Formula, Case, Method, Result
gaseous V(NH2)4⁺, "singlet, cation of: tetraamidovanadium", ωB97X-D3(BJ), charge on the V atom from Hirshfeld population analysis (HPA) 0.64 e; net charge of each amido ligand from Hirshfeld population analysis 0.09 e
gaseous V(NEtMe)3⁺, "doublet, rearranged, cation of: tris(ethylmethylamido)vanadium", ωB97X-D3(BJ), charge on the V atom from Hirshfeld population analysis (HPA) 0.47 e; spin population (Hirshfeld) of the vanadium atom 1.12
gaseous VMe4⁻, "triplet, anion of: tetramethylvanadium", ωB97X-D3(BJ), charge on the V atom from Hirshfeld population analysis (HPA) 0.31 e; Hirshfeld charge per methyl ligand -0.33 e; spin population (Hirshfeld) of the vanadium atom 1.91; Hirshfeld spin on each CH₃ ligand 0.03
gaseous VO2(OH)⁺, "doublet, cation of: hydroxodioxovanadium", ωB97X-D3(BJ), charge on the V atom from Hirshfeld population analysis (HPA) 1.05 e; minimum Hirshfeld atomic charge among terminal O atoms on the central V -0.11 e; highest Hirshfeld charge on a terminal O atom bonded to the central V -0.01 e; OH group charge (Hirshfeld) 0.06 e; spin population (Hirshfeld) of the vanadium atom -0.17; lowest integrated spin density of one terminal O on the central V (Hirshfeld partitioning) 0.21
gaseous VO(OH)2⁺, "singlet, cation of: dihydroxooxovanadium", ωB97X-D3(BJ), charge on the V atom from Hirshfeld population analysis (HPA) 1.04 e; Hirshfeld charge q of the O atom bonded only to the central V -0.15 e; partial charge per OH ligand by Hirshfeld partitioning 0.05 e
gaseous VCl3(SMe)⁻, "triplet, anion of: trichloro(methanethiolato)vanadium", ωB97X-D3(BJ), charge on the V atom from Hirshfeld population analysis (HPA) 0.21 e; Hirshfeld charge per Cl atom -0.31 e; Hirshfeld charge on the methanethiolato ligand -0.27 e; spin population (Hirshfeld) of the vanadium atom 1.83; Hirshfeld spin population on each Cl atom 0.04; Hirshfeld spin population on the methanethiolato ligand 0.03
gaseous VCl3(SMe), name: trichloro(methanethiolato)vanadium, ωB97X-D3(BJ), charge on the V atom from Hirshfeld population analysis (HPA) 0.30 e; Hirshfeld charge per Cl atom -0.12 e; Hirshfeld charge on the methanethiolato ligand 0.06 e; spin population (Hirshfeld) of the vanadium atom 1.00; lowest spin population on an individual chlorine atom from Hirshfeld analysis 0.01; highest Hirshfeld atomic spin density on any Cl atom 0.04
gaseous VEtCl3⁻, "triplet, anion of: trichloro(ethyl)vanadium", ωB97X-D3(BJ), charge on the V atom from Hirshfeld population analysis (HPA) 0.24 e; charge on the ethyl moiety from Hirshfeld population analysis -0.25 e; Hirshfeld charge per Cl atom -0.33 e; spin population (Hirshfeld) of the vanadium atom 1.87; Hirshfeld spin pop. on Et -0.01; Hirshfeld spin population on each Cl atom 0.05